DFT results

* second transition state in the aqueous cleavage of the B-O bond of B(OH)2-OSi(OH)3 (a cluster model of borosilicate glass) by OH⁻, 4 further explicit waters, etchant at 1 mol/L, associative path; at this point: B-O breaks: B3LYP-D4/C-PCM interatomic distance r(B-O) for the bond to the departing group 2.059 Å, imag. freq. (abs. value) 241 1/cm
* transition state of the gas-phase ligand exchange MoO2(acac)2 + BH3 → MoH(O)2(acac) + BH2OC(CH3)(CHC(CH3)(O)), singlet path, step 2 of 2; acac: acetylacetonate: ωB97X-D3(BJ) B-O bond distance (bond that forms during the reaction) 1.39 Å, MBO(B–O) for the bond formed during the reaction 1.12